* α″-Fe$_{8}$N: PBE, from the Fermi surface mean plasma energy ħω_p 3.59 eV
* CaCu5-type LaCu$_{5}$ (space group P6/mmm, hexagonal): r2SCAN+rVV10, from the Fermi surface mean plasma energy ħω_p 5.06 eV
* orthorhombic Ni1 Si3 Y1 (space group Cmmm, orthorhombic): r2SCAN, from the Fermi surface mean plasma energy ħω_p 4.16 eV
* Y4RuGa (space group P21/m): r2SCAN, from the Fermi surface mean plasma energy ħω_p 2.03 eV